## Ni2SnSb(001) surface [Pmmn], 13.5 Å slab
r²SCAN results
surface energy: 1.20 J/m²

## MgHg2Se3(010) surface [Imm2], 12.9 Å slab
BEEF-vdW results
remark: doubtful: it includes the strain energy of another functional's geometry
surface energy: 0.20 J/m²

## Y2ScGaN4 [C2/m], (010) surface, 4.9 Å film
PBEsol results
surface energy: 2.58 J/m²

## Mg2Cd3Te5 [I-4m2], (100) surface, 6.9 Å film
r²SCAN results
surface energy: 0.34 J/m²

## Mg2Hf2Pt3(10-11) surface [R-3m], 11.7 Å slab
r2SCAN+D3(BJ)-ATM results
surface energy: 2.03 J/m²

## Co5Se8 [F-43m], (001) surface, 4.8 Å film
r2SCAN+rVV10 results
surface energy: 0.58 J/m²

## NbV2C(010) surface [Cmcm], 4.4 Å slab
vdW-DF3-opt1 results
remark: doubtful: it includes the strain energy of another functional's geometry
surface energy: 3.08 J/m²

## BaBi3(311) surface [Pm-3m], 7.6 Å slab
r2SCAN+SOC results
remark: doubtful: it includes the strain energy of another functional's geometry
surface energy: 0.35 J/m²

## InGa2Sb3 [Cmc21], (010) surface, 11.4 Å film
LDA results
surface energy: 0.49 J/m²

## ordered Hf0.2Ti0.8N(110) surface [I4/mmm], 4.3 Å slab
AM05 results
remark: doubtful: it includes the strain energy of another functional's geometry
surface energy: 1.64 J/m²

## NaTmS2O8(010) surface [P21/m], 6.9 Å slab
PBEsol results
surface energy: 0.31 J/m²

## BaSr2In3 [P4/mmm], (110) surface, 8.6 Å film
HSE06 results
remark: doubtful: it includes the strain energy of another functional's geometry
surface energy: 0.53 J/m²

## ordered Ga0.2Al0.8P0.2As0.8(010) surface [Imm2], 10.0 Å slab
r²SCAN results
surface energy: 0.88 J/m²

## LaRuIn4(001) surface [Pmma], 7.4 Å slab
PBEsol results
surface energy: 1.03 J/m²

## Ti4Co5Ag(110) surface [P4/mmm], 4.2 Å slab
r²SCAN results
surface energy: 1.92 J/m²

## ordered Ga0.6Al0.4P0.8Sb0.2(010) surface [Cm], 5.9 Å slab
HISS results
remark: doubtful: it includes the strain energy of another functional's geometry
surface energy: 0.93 J/m²